With RPBE, we obtain for Mo on Al sites at the (211) twin boundary in θ-CuAl2 (one solute atom per 0.74 nm²) (remark: not checked against measurements) a segregation energy at the most stable site, relative to a substitutional site in bulk CuAl2 (negative = favorable segregation) of -0.84 eV.